Calculated properties

When ScCoGa2 (space group Cmcm) is calculated with r²SCAN, the distance between the nearest cobalt and gallium atoms is 2.42 angstrom and the distance between the nearest scandium and cobalt atoms is 2.62 angstrom.
We ran r²SCAN on Y₅InGa₂ (space group I4/mcm) and found that its rigidity modulus is 38.7 GPa, its Young's modulus is 95.7 GPa, its Poisson ratio is 0.24, its mass per unit volume is 5.37 g/cm^3, its inverse volume compressibility is 60.1 GPa and its universal elastic anisotropy index is 0.56.
We ran r²SCAN on K₆H₂ClF₃ (space group C2/m) and found that its distance between the nearest potassium and fluorine atoms is 2.63 angstrom, its distance between the nearest potassium and hydrogen atoms is 2.81 angstrom and its distance between the nearest potassium and chlorine atoms is 2.98 angstrom.
We ran r²SCAN on KIrF₆ (space group R-3) and found that its calculated band gap is 0.48 eV.
When Sc3Rh2IrSn3 (space group P-62m) is calculated with r²SCAN, the calculated band gap is 0.00 eV.
When MnIn₂Cr₂S₆ (space group C2/m) is calculated with r²SCAN, the distance between the nearest chromium and sulfur atoms is 2.44 angstrom, the distance between the nearest manganese and sulfur atoms is 2.52 angstrom and the distance between the nearest indium and sulfur atoms is 2.68 angstrom.
When La₂Pd₂Ge (space group Immm) is calculated with r²SCAN, the heat of formation is -0.91 eV per atom.
When La₃AuGeSe₇ (space group P6₃) is calculated with HSE06, the calculated minimum direct band gap is 2.11 eV, the calculated band-gap energy (incl. SOC) is 2.01 eV and the calculated minimum direct band gap with spin-orbit coupling is 2.03 eV.
We ran r²SCAN on BaNiIr₂ (space group R3m) and found that its Fermi-level DOS projected onto Ba 5d orbitals (per eV per Ba atom) is 0.081, its Fermi-level DOS projected onto Ni 3d orbitals (per eV per Ni atom) is 1.28 and its Fermi-level DOS projected onto Ir 5d orbitals (per eV per Ir atom) is 0.53.
When PbCe2Br8 (space group C2/m) is calculated with r2SCAN+rVV10, the distance between the nearest cerium and bromine atoms is 2.92 angstrom and the distance between the nearest lead and bromine atoms is 2.99 angstrom.
When RuIrGe₂ (space group Pmc2₁) is calculated with r²SCAN, the abs. cross section per particle volume (small sphere in water, 400–700 nm) is 9.3 μm²/μm³ and the abs. cross section per particle volume (small sphere in water, 700–1350 nm) is 4.3 μm²/μm³.
When RaLaCoIrO₆ (space group P1) is calculated with r2SCAN+U, the distance to the convex hull is 59 meV atom⁻¹, the mass per unit volume is 9.01 g/cm^3 and the ΔEf with SOC is -2.184 eV per atom.
When La₂YIn (space group P4/mmm) is calculated with r²SCAN (remark: metallic, and in good metals electrons carry most of the heat), the ratio of bulk to shear moduli (K/G) is 1.45, the longitudinal wave speed cL is 3.56 km/s, the transverse sound velocity is 2.13 km/s, the Debye sound velocity vD is 2.36 km/s, the Debye temperature (ΘD) is 223 K and the theoretical minimum κL is 0.44 W/(m·K).
We ran r2SCAN+rVV10 on Ta2PdSe6 (space group C2/m) and found that its Vzz(Ta) is -10.9 ×10²¹ V/m², its quadrupole asymmetry parameter for tantalum is 0.99, its magnitude of the Ta quadrupole coupling constant is 834 MHz and its highest Ta NQR frequency is 160 MHz.
When YPtZn₂Al (space group Imm2) is calculated with r²SCAN, the Fermi-level DOS projected onto Y 4d orbitals (per eV per Y atom) is 0.82, the Fermi-level DOS projected onto Pt 5d orbitals (per eV per Pt atom) is 0.26, the Fermi-level DOS projected onto Zn 3d orbitals (per eV per Zn atom) is 0.013 and the Fermi-level DOS projected onto Al 3p orbitals (per eV per Al atom) is 0.54.
When Sc₄RuAl₃ (space group P4/mmm) is calculated with r²SCAN, the absorptive part of the interband relative permittivity at 0.5 eV is 18, the absorptive part of the interband relative permittivity at 0.75 eV is 13, the absorptive part of the interband relative permittivity at 1 eV is 19, the absorptive part of the interband relative permittivity at 1.25 eV is 24, the absorptive part of the interband relative permittivity at 1.5 eV is 32 and the absorptive part of the interband relative permittivity at 2 eV is 27.